Calculated properties

1. elementary step MoO(NH)(OH)* → MoO(NH)* + OH* on the Mo/N termination of β-Mo2N(001): r2SCAN+rVV10//rev-vdW-DF2 (remark: the same calculation in rev-vdW-DF2 missed its lab check; the program warned about an electronic state) barrier height from the adsorbed reactant to the transition state 0.52 eV
2. gaseous SiMe(OH)3: PBE0-D3(BJ) dipole moment 1.40 D, E(HOMO) -8.76 eV, theoretical E_LUMO − E_HOMO 8.32 eV, vibrational zero-point energy 210.2 kJ/mol, standard molar entropy at 298 K 358 J/(mol K), calculated harmonic wavenumber of the strongest IR absorption band 976 1/cm
3. hydroxylated α-cristobalite SiO2(101) with 4.9 single silanols per nm², reaction O-H* + WF6 → O-WF5* + HF (first ligand exchange), 1.63 nm² cell: rev-vdW-DF2//r2SCAN+rVV10 (remark: not checked against measurements) E_ads before reaction (negative = bound) -0.25 eV, net reaction energy including product desorption, from separated reactants to separated products -0.06 eV, E(separated products, best site found) − E(separated reactants) -0.13 eV, E(adsorbed products) − E(separated reactants), before desorption -0.15 eV, energy of desorption of the gaseous product 0.09 eV
4. the gas-phase reaction HfH4 + H2S → HfH3(SH) + H2: r2SCAN-D4//PBE0-D3(BJ) (remark: not checked against measurements; the reactants first form a complex; the barrier from the reactants' complex may be much higher) apparent enthalpy barrier of the single step at 298 K, relative to infinitely separated reactants -40.5 kJ/mol
5. a-InGaZnO4 obtained at a quenching rate of 3 K ps⁻¹, In atom (bonded to 6 O; 3.15 Å from the defect) at interstitial H (charge -1; as H on metal; nearest metals In at 1.8 Å, Zn at 1.9 Å, Zn at 2.1 Å, Zn at 2.3 Å and In at 3.2 Å): r²SCAN (remark: such values missed their lab check, which had only other elements; a learned potential made the glass; usually not the lowest form at this charge; includes a lasting rearrangement of the glass) quadrupole coupling constant C_Q of ¹¹⁵In -167 MHz, quadrupolar asymmetry parameter ηQ 0.81
6. CF2⁺ formation via neutral loss of CH3 from CH3CF2⁺ in the gas phase, parent molecule: 1,1-difluoroethyl radical: ωB97M-V//ωB97X-D3(BJ) (remark: not checked against measurements) D(0 K) 6.27 eV
7. a 6-atom Ni cluster on bare monoclinic HfO2(-111), lowest form found, unreacted with the surface: r2SCAN+rVV10 (remark: this method missed its lab check; rests on an intact structure that is metastable against reacting with the surface) energy gain per atom on clustering of isolated adatoms (positive if clustering is favourable) 1.21 eV
8. perovskite LaYbO3, stress-free, space group Pnma, pseudocubic axes a ≤ b ≤ c, single domain at 0 K and fixed strain: LDA εs along a 37.3, zero-frequency dielectric constant for E ∥ b 27.5, c-axis static dielectric constant 27.5
9. Ru(0001) (bare) against a-Si3N4 terminated by NH2 at 4.3 per nm² and NH at 4.3 per nm², initial uptake of tetrakis(dimethylamido)titanium with no inhibitor, precursor at 10 Pa: transition-state theory on r2SCAN+rVV10 (no better than guessing on published processes) (remark: this method missed its lab check on sticking probabilities; first steps on ideal surfaces, not a film's selectivity; one patch of a glass that a learned potential made; the slab has a lower form; this approach missed its lab check on selectivity; uptake on Ru(0001) may be too high) log10 of the uptake rate ratio of Ru(0001) to Si3N4 at 150 °C 3.3, log10 of the uptake rate ratio of Ru(0001) to Si3N4 at 250 °C 4.2, log10 of the uptake rate ratio of Ru(0001) to Si3N4 at 350 °C 4.8
10. an O vacancy near the interface of amorphous ZrO2 on amorphous Al2O3, 1.1 Å into the amorphous Al2O3 from interface 2, at a site bonded to 2 Al + 1 Zr: HSE06 (remark: one site in one model; a metastable level; a lower structure may be missing; this method missed its lab check; includes rebonding) ε_vert(+1→+2) − E_VBM(a-ZrO2) 1.92 eV, energy gained by relaxing the defect in charge state +2 from the geometry of charge state +1 2.28 eV, mass-weighted distortion ΔQ (+2/+1) 6.2 amu^½ Å
11. bare Si(001)-2×1, band of the rock of CH3 bonded to Si (mixed with the twist of SiH2 bonded to C and Ge; the higher in wavenumber of 2 such; one mode per cell) at the reacting site after the step SiH3CH3(g) → SiH2CH3* + H* (at neighbouring atoms of two dimers in one row (bare Si and bare Ge)), 2.4 nm² cell: PBEsol (remark: not checked against measurements; the product may have lower forms) IR intensity per cell with the field normal to the surface 0.1 km/mol
12. hexagonal RhPb in P6/mmm: RPBE (remark: not checked against measurements; the lattice has imaginary phonons at 295 K in one or more functionals) ballistic conductance per unit area across the (0001) plane 0.806 ×10¹⁵ S/m², ballistic conductance per unit area across the (10-10) plane 0.232 ×10¹⁵ S/m², ballistic conductance per unit area across the (11-20) plane 0.238 ×10¹⁵ S/m², ballistic conductance per unit area across the (10-11) plane 0.616 ×10¹⁵ S/m², average Sharvin conductance per unit area over all plane orientations 0.468 ×10¹⁵ S/m²
13. diamond-cubic germanium in Fd-3m, lattice vacancy, at the measured lattice, charge -1, spin 1/2, about Cs symmetry, nucleus: Ge with 4 Ge at 2.45 to 2.47 Å, 4.21 Å from the atom with the most spin: PBEsol on HSE06 geometries (remark: probably depends on the cell's size; sensitive to the k-mesh; rough, as it's sensitive to the k-mesh; the isotropic part lacks core polarization) ⁷³Ge Fermi contact hyperfine interaction -5.90 MHz, anisotropic ⁷³Ge hyperfine coupling constant b (A∥ = a + 2b) -1.52 MHz
14. dissociation of adsorbed CH3CH2CH2C into adsorbed CH3CH2CHC and H on the Al/Ir-terminated IrAl(110) surface: optB88-vdW//rev-vdW-DF2 (remark: the same calculation in rev-vdW-DF2 missed its lab check) barrier height from the adsorbed reactant to the transition state 0.69 eV
15. α-Al2O3 in R-3c, P on Al's site, net spin 0 μB at charge 0 and 1 μB at charge -1: HISS (remark: such values missed their lab check) E_opt (vertical), electron photoionization to the conduction band from charge -1 5.35 eV, vertical photoluminescence energy for hole capture at charge -1 4.09 eV
16. adsorbate-free Ru(0001), C atom (bonded to 3 C and Ru; one of 2 alike) of intact adsorbed tricarbonyl(2,3-dimethylbutadiene)ruthenium, coverage 0.99 per nm²: r2SCAN ΔSCF on r2SCAN+rVV10 geometries (remark: not checked against measurements; at best metastable, as a reacted form is lower) initial-state part of the C 1s shift (relative to C bonded to 3 C and Ru in gaseous Ru(dmbd)(CO)3, after adding the adsorbate-free surface's work function) 0.74 eV
17. a-MgAl2O4, reaction Al-O + H2O → Al-OH + H-O of one molecule with one Al-O bond, at one 1.84 Å bond picked for a low transition state, with the attacked Al bonded to 5 O, and the leaving O to 2 Al and 1 Mg at angles of 94° and 141° to the bond: r2SCAN on r2SCAN+rVV10 geometries (remark: barely checked against measurements; a learned potential made the glass; other bonds change too; probably about 0.2 eV too low, to judge by coupled cluster on molecules; the search is unsure in glasses with a metal; includes the molecule's move from another atom, where it may react more easily; leaves out any barrier to the bond's final parting) ETS − E(lowest state of the molecule beside the bond) 0.52 eV
18. Zr(OH)3-NHZr(OH)3 + HF/H3O⁺ reaction (aq, Zr–N cleavage, cluster model of oxidized Zr nitride surface), 3 further explicit waters, etchant at 1 mol/L, its parts already together, a path on which the metal first binds the new group: ωB97M-V/SMD//B3LYP-D4 (remark: this method missed its lab check; the change with temperature is unreliable; rough, as its top isn't a saddle; the metal has fewer neighbors than in many solids, so may react far more easily than its film; the metal may hold too few waters; ωB97M-V's barriers on metals are below measured ones; forms with a further bridge, which can be much lower, were left out) Gibbs free energy barrier at 80 °C (largest rise from the reactants or any preceding minimum) 58.0 kJ/mol, log10 of the reaction rate per bond in 1/s from the Eyring equation at 80 °C with the preassociated etchant complex at 1 M 4.3
19. wurtzite gallium mononitride in P6_3mc, complex formed by a hydrogen interstitial defect and a gallium vacancy, charge -1, spin 1/2, about C1 symmetry, nucleus: Ga with 4 N at 1.94 to 1.95 Å, 4.74 Å from the atom with the most spin: r2SCAN on HSE06 geometries (remark: rough, as it's sensitive to the k-mesh; the isotropic part lacks core polarization; in a test radical the isotropic part was over 25% off the all-electron value) Fermi contact term for ⁶⁹Ga 4.74 MHz, b(⁶⁹Ga) (axial hf term, A∥ = a + 2b) 1.82 MHz
20. zirconium-doped, cation-deficient GaN, hexagonal BN-like polymorph with planarity enforced, 12.5% dopant and 4.17% compensating vacancies on cation sites, stress-free, one quasi-random Ga40Zr6N48 cell: r2SCAN+rVV10 ECN(Ga) 3.6, average bond length of Ga 1.949 Å, ECN(Zr) 4.4, average bond length of Zr 2.089 Å, ECN(N) 3.5, average bond length of N 1.966 Å
21. the gas-phase dissociation AlFCl⁻ → AlCl⁻ + F: ωB97M-V//ωB97X-D3(BJ) (remark: not checked against measurements) D(0 K) 6.70 eV
22. O3 adsorbed on fluorinated rutile TiO2(110) with 5.2 terminal and 5.2 bridging F per nm², coverage 0.87 per nm², intact: RPBE-D3//r2SCAN+rVV10 (remark: not checked against measurements; depends on the slab's thickness; the surface is metastable, as it has a lower form) adsorption energy, negative when adsorption is favourable -0.12 eV
23. SiH3Br* dissociation into SiH2Br* and H* on the Si-terminated C49-TiSi2(021) surface (a < c < b): optB88-vdW//rev-vdW-DF2 (remark: not checked against measurements) energy change of the surface reaction, each species adsorbed on its own -1.05 eV
24. conversion of adsorbed CH3CH(CH3)O and adsorbed N2H4 into adsorbed CH3CH(CH3)OH and adsorbed NH2NH on N/Ti-terminated TiN(100): harmonic transition-state theory on r2SCAN+rVV10//rev-vdW-DF2 (remark: the same calculation in rev-vdW-DF2 missed its lab check on barriers) log10 of the reverse rate constant in s⁻¹ at 300 °C, per site at unit coverages 13.1
25. the gas-phase dissociation SiO(OH)2 → Si(OH)2 + O: ωB97M-V//ωB97X-D3(BJ) (remark: not checked against measurements) D_0 5.62 eV
26. gaseous MoMeF2, name: difluoro(methyl)molybdenum: ωB97M-V//ωB97X-D3(BJ) Mo 4d weight in the hole orbital created by vertical ionization 79 %, F 2p weight in the hole orbital created by vertical ionization 18 %, root-mean-square orbital radius r_rms of the electron removed by vertical ionization 1.2 Å
27. one Mo adatom at the triangular-microfaceted B step of the Au(111) surface: PBEsol (remark: the adatom is metastable, as it's lower once it enters or rearranges the surface) step attachment energy at the ascending step edge, relative to the terrace (negative if bound to the step) -1.063 eV
28. amorphous In-Ga oxide (In:Ga = 1:1), O atom (bonded to 4 In; to 3 In without the defect; 3.02 Å from the defect) at an O vacancy holding one H (charge -1; as H on metal; the missing O was bonded to 3 In and 1 Ga; nearest metals Ga at 1.7 Å, In at 1.8 Å, In at 2.5 Å, Ga at 3.6 Å and Ga at 3.7 Å): r²SCAN (remark: not checked against measurements; a learned potential made the glass; metals trap two of the electrons, and in HSE06 such forms are almost never as stable as charge +1; without the cell's charged background, about 0.2 eV higher per unit of positive charge; with the core hole its sign may differ) initial-state O 1s core-level shift (CLS) from the mean O binding energy in the defect-free film -0.20 eV, initial-state ΔBE(O 1s) vs. the same atom without the defect 0.31 eV
29. hydroxylated MgO(111), with 13.1 bridging OH per nm², band of the Mo-O stretch of O bonded to three Mg and Mo (mixed with the skeletal bend at Mg bonded to six O; one mode per cell) at the reacting site after the step O-H* + MoO2Cl2 → O-MoO2Cl* + HCl, 0.9 nm² cell: rev-vdW-DF2 (remark: not checked against measurements; the product may have lower forms) IR intensity per cell with the field normal to the surface 93 km/mol
30. gaseous ScCl3(OMe2), name: trichloro(dimethyl ether)scandium: ωB97X-D3(BJ) scandium–chlorine distance (centre to ligand) 2.298 Å, d(Sc–O) 2.128 Å, narrowest Cl–Sc–Cl angle 116 °, largest Cl–Sc–Cl bond angle 119 °, smallest chlorine–scandium–oxygen angle 95 °, widest Cl–Sc–O angle 102 °
31. BH2F(ads) → BHF(ads) + H(ads) on the Mo(110) surface: RPBE//rev-vdW-DF2 (remark: the top lies below the separated reactants or products) barrier height from the adsorbed reactant to the transition state -0.05 eV, transition-state energy relative to the gas-phase reactant -1.53 eV
32. Be/Ge co-substituted wurtzite AlN with cation-site fractions of 4.17% Be and 4.17% Ge, stress-free, one quasi-random Al44Be2Ge2N48 cell: r2SCAN+rVV10 longitudinal acoustic velocity along c (open circuit) 10.98 km s⁻¹